Ru2CoNi (Pmmm), (110) surface, 6.3 Å film | PBEsol | density of states within about 0.2 eV of the Fermi energy 1.271 states/eV per atom | spin polarization near EF 2.03 % | max. atomic spin moment ms 1.068 μB
MgYTl (P-62m), (10-10)-oriented surface, 6.5 Å film | LDA | density of states within about 0.2 eV of the Fermi energy 1.101 states/eV per atom
LaRu₂P₂ (I4/mmm), (101)-oriented surface, 7.5 Å film | PBE | density of states within about 0.2 eV of the Fermi energy 0.749 states/eV per atom
Ti2SiGe (C2/m), (100) surface, 4.3 Å film | LDA | density of states within about 0.2 eV of the Fermi energy 0.523 states/eV per atom
La₃Sc (Imm2), (100)-oriented surface, 3.6 Å film | PBEsol | density of states within about 0.2 eV of the Fermi energy 2.823 states/eV per atom
CdIn₂, slab cut parallel to the (001) plane, about 8 Å thick ({111} on the underlying cubic axes), with Al for the outermost In | PBE (remark: doubtful: the k-mesh, or the interpolation on it, may be too coarse) | density of states within about 0.2 eV of the Fermi energy 0.742 states/eV per atom
PtNiGe₂ (Pmc2₁), (010)-oriented surface, 12.1 Å film | PBEsol | density of states within about 0.2 eV of the Fermi energy 0.512 states/eV per atom
GdRuPdSi₂ (I-4m2), (100)-oriented surface, 6.1 Å film | PBE (remark: doubtful) | density of states within about 0.2 eV of the Fermi energy 0.696 states/eV per atom | spin polarization near EF -10.01 %
NiCu5 (C2/m) | LDA | density of states within about 0.2 eV of the Fermi energy 0.411 states/eV per atom
CoAl₇ (P2/m), (110)-oriented surface, 7.2 Å film | PBEsol (remark: doubtful) | density of states within about 0.2 eV of the Fermi energy 0.574 states/eV per atom
umangite (Cu₃Se₂), (100)-oriented surface, 12.5 Å film | PBEsol | density of states within about 0.2 eV of the Fermi energy 0.680 states/eV per atom
HfTiN (Pmn2₁), (100)-oriented surface, 4.7 Å film | PBEsol | density of states within about 0.2 eV of the Fermi energy 1.002 states/eV per atom
Hf2ZrTa3N6 (P-62m), (10-10) surface, 4.6 Å film | PBE | density of states within about 0.2 eV of the Fermi energy 0.729 states/eV per atom
CuO, (101) film, about 10 Å thick, with Se for the outermost O | RPBE+D3 | density of states within about 0.2 eV of the Fermi energy 0.502 states/eV per atom
HfZr2N3 (I4/mmm), (001) surface, 13.7 Å film | LDA | density of states within about 0.2 eV of the Fermi energy 0.333 states/eV per atom
delta-NbNi₃, (100)-oriented surface, 8.5 Å film | WC | density of states within about 0.2 eV of the Fermi energy 0.743 states/eV per atom
YSn₃ (Pm-3m), (111)-oriented surface, 13.3 Å film | r²SCAN+rVV10 (remark: doubtful) | density of states within about 0.2 eV of the Fermi energy 0.426 states/eV per atom
Ti, slab cut parallel to the (10-10) plane, about 13 Å thick, with Ag for the outermost Ti | PBE | density of states within about 0.2 eV of the Fermi energy 1.028 states/eV per atom | spin polarization near EF 24.52 % | max. atomic spin moment ms 0.680 μB
HfZrTaSe₆ (Cm), two-dimensional crystal, 2 layers | optB88-vdW | density of states within about 0.2 eV of the Fermi energy 0.317 states/eV per atom
NbSe₂ (P6₃/mmc), two-dimensional crystal, 1 layer | LDA | density of states within about 0.2 eV of the Fermi energy 0.891 states/eV per atom
FeB (Pnma), (001)-oriented surface, 4.0 Å film | PBE | density of states within about 0.2 eV of the Fermi energy 0.384 states/eV per atom | spin polarization near EF -32.61 % | max. atomic spin moment ms 2.286 μB
Ag₅In₃ (P-3m1), (11-20)-oriented surface, 6.2 Å film | PBE (remark: doubtful) | density of states within about 0.2 eV of the Fermi energy 0.360 states/eV per atom
Ta₂NbSi₆ (C222), (001)-oriented surface, 19.7 Å film | r2SCAN | density of states within about 0.2 eV of the Fermi energy 0.528 states/eV per atom
PdNiGe2 (Pmn21) | PBE | density of states within about 0.2 eV of the Fermi energy 0.292 states/eV per atom